DFT results

## Ta4NbIr5 [P4/mmm], (101) surface, 11.3 Å film
r2SCAN meta-GGA results
E_vac − EF: 4.3 eV

## YIr₂P₂, (100) surface slab, film thickness ~8 Å, plane indexed on the ordered lattice, Pt replacing the outermost Ir atoms
N12 results
E_vac − EF: 4.1 eV

## BaSr2Ca3 [P4/mmm], (110) surface, 9.7 Å film
DFT (PBEsol) results
remark: doubtful: the cells may differ in a second way, such as a distortion that only some of them made, so their differences needn't come from the stated change
E_vac − EF: 2.6 eV

## rhombohedral CoNi₄ [R3̄m, #166], (101̄1) facet, 6.3 Å thin film
DFT (PBEsol) results
E_vac − EF: 4.9 eV